Formula; Case; Method; Remark; Result
amorphous In-Ga-Zn-O (In:Ga:Zn = 1:3:2); 12 In atoms, quenched structure 6, no defects; LAK on r²SCAN geometries; "such values missed their lab check, which had only other elements; a learned potential made the glass"; "mean size of the quadrupole coupling C_Q of ¹¹⁵In (over all) 210 MHz; mean size of the quadrupole coupling C_Q of ¹¹⁵In (over the 6 bonded to 5 O) 254 MHz; mean size of the quadrupole coupling C_Q of ¹¹⁵In (over the 6 bonded to 6 O) 167 MHz"
indium zinc oxide (amorphous, 1 In per 5 Zn); 12 In atoms, quenched structure 5, no defects; r²SCAN with semicore states; "such values missed their lab check, which had only other elements; a learned potential made the glass"; "mean size of the quadrupole coupling C_Q of ¹¹⁵In (over all) 231 MHz; mean size of the quadrupole coupling C_Q of ¹¹⁵In (over the 3 bonded to 5 O) 271 MHz; mean size of the quadrupole coupling C_Q of ¹¹⁵In (over the 7 bonded to 6 O) 202 MHz"
amorphous In-Ga-Zn oxide (In:Ga:Zn = 2:1:3); defect-free; LAK on r²SCAN geometries; "such values missed their lab check, which had only other elements; a learned potential made the glass"; "mean size of the quadrupole coupling C_Q of ¹¹⁵In (mean over 7 quenched samples) 199 MHz; mean size of the quadrupole coupling C_Q of ¹¹⁵In (lowest of 7 quenched samples) 179 MHz; mean size of the quadrupole coupling C_Q of ¹¹⁵In (highest of 7 quenched samples) 224 MHz; scatter (1σ) of the mean size of the quadrupole coupling C_Q of ¹¹⁵In (over 7 quenched samples) 15 MHz"
amorphous In-Ga-Zn-O (In:Ga:Zn = 3:1:1); 42 In atoms, quenched structure 7, no defects; r²SCAN with semicore states; "such values missed their lab check, which had only other elements; a learned potential made the glass"; "mean size of the quadrupole coupling C_Q of ¹¹⁵In (over all) 230 MHz; mean size of the quadrupole coupling C_Q of ¹¹⁵In (over the 16 bonded to 5 O) 274 MHz; mean size of the quadrupole coupling C_Q of ¹¹⁵In (over the 24 bonded to 6 O) 199 MHz"
amorphous In-Ga-Zn-O (In:Ga:Zn = 2:3:1); 24 In atoms, quenched structure 4, no defects; r²SCAN with semicore states; "such values missed their lab check, which had only other elements; a learned potential made the glass"; "mean size of the quadrupole coupling C_Q of ¹¹⁵In (over all) 238 MHz; mean size of the quadrupole coupling C_Q of ¹¹⁵In (over the 17 bonded to 5 O) 243 MHz; mean size of the quadrupole coupling C_Q of ¹¹⁵In (over the 6 bonded to 6 O) 206 MHz"
indium zinc oxide (amorphous, 1 In per 2 Zn); no defects introduced; LAK on r²SCAN geometries; "such values missed their lab check, which had only other elements; a learned potential made the glass"; "mean size of the quadrupole coupling C_Q of ¹¹⁵In (mean over 7 quenched samples) 188 MHz; mean size of the quadrupole coupling C_Q of ¹¹⁵In (lowest of 7 quenched samples) 176 MHz; mean size of the quadrupole coupling C_Q of ¹¹⁵In (highest of 7 quenched samples) 203 MHz; scatter (1σ) of the mean size of the quadrupole coupling C_Q of ¹¹⁵In (over 7 quenched samples) 11 MHz"